First-principles data

formula, case, theory, remark, total energy relative to the wurtzite structure [meV per formula unit]
AlN in the NaCl (B1) structure containing 4.17% beryllium and 4.17% germanium on the metal sites, "stress-free, Al44Be2Ge2N48 SQS supercell, one configuration", PBEsol, the same calculation in r2SCAN+rVV10 missed its lab check, 266.1